| Compound | Space group | System | Functional | Result | lab value |
|---|---|---|---|---|---|
| RhNiCu3Al5 | P4mm | +2% biaxial strain in the (100) plane, other dimensions held | DFT-PBEsol | N(E) within ~0.2 eV of E_F 0.321 states/eV per atom; total energy per atom referenced to zero strain 9.899 meV/atom; avg. in-plane stress (+ = tension) 5.837 GPa | - |
| Au | Cmcm | - | PBEsol+SOC | N(E) within ~0.2 eV of E_F 0.318 states/eV per atom; mean Fermi velocity ⟨v_F⟩ 11.67 10⁵ m/s; Voigt–Reuss–Hill shear modulus 30.21 GPa; Hill-averaged Young's modulus 85.84 GPa; VRH Poisson's ratio 0.420; polycrystalline longitudinal sound velocity 3.374 km s⁻¹ | Au (Fm-3m): shear modulus 27.8 GPa (298 K); Au (fcc, Fm-3m): Young's modulus 78.5 GPa, Poisson's ratio 0.42 (as drawn); Au (phase not stated): longitudinal speed of sound 3.24 km/s (hard drawn, isotropic) |
| Mg4ScSe5 | I4/mmm | - | DFT-HSE06 | N(E) within ~0.2 eV of E_F 0.170 states/eV per atom | - |
| BaIr2Cd5 | Immm | - | BEEF-vdW | N(E) within ~0.2 eV of E_F 0.452 states/eV per atom | - |
| TiMoGe2Si2 | F222 | - | WC | N(E) within ~0.2 eV of E_F 0.392 states/eV per atom | - |
| CoRu5 | Amm2 | - | DFT-HSE06 | N(E) within ~0.2 eV of E_F 0.570 states/eV per atom; degree of spin polarisation around E_F -1.32 %; largest local magnetic moment (spin contribution) 2.113 μB | - |
| Y2Fe2In | Cmmm | - | r2SCAN+rVV10 | N(E) within ~0.2 eV of E_F 0.797 states/eV per atom | - |
| CaY2GaO | P4/mmm | - | DFT (LDA) | N(E) within ~0.2 eV of E_F 0.370 states/eV per atom | - |